DFT results

Compound, Case, Functional, Remark, Reaction barrier measured from the adsorbed reactant [eV]
reaction Ru(dmbd)* → Ru(CH3C(CH)C(CH2)CH3)* + H* on Ru(10-11), "dmbd: 2,3-dimethylbutadiene", rev-vdW-DF2, this method missed its lab check, 0.47